transition-state theory on HSE06-D3(BJ)//r2SCAN+rVV10 run on amorphous HfO₂ film surface with an areal OH density of 6.7/nm², reaction O-H* + HfCl4 → O-HfCl3* + HCl at a full inhibitor layer of ethanol (bound by EtOH + OH* → C2H5O* + H2O; 5.9 per nm²), surface cell area 1.19 nm², p = 10 Pa (remark: not checked against measurements; one patch of a glass that a learned potential made; with estimated vibrations) finished: log10 of the rate constant of the reaction from the adsorbed state in s⁻¹ (250 °C) = -2.5
transition-state theory on rev-vdW-DF2//r2SCAN+rVV10 run on amorphous SiO2 with 4.1 OH per nm², reaction O-H* + HfCl4 → O-HfCl3* + HCl at a full inhibitor layer of methanesulfonic acid (bound by MeSO3H + OH* → CH3SO3* + H2O; 3.4 per nm²), 1.45 nm² cell, gas at 10 Pa (remark: not checked against measurements; one patch of a glass that a learned potential made; the slab has a lower form; with estimated vibrations) finished: log10 of the rate constant of the reaction from the adsorbed state in s⁻¹ (250 °C) = -1.9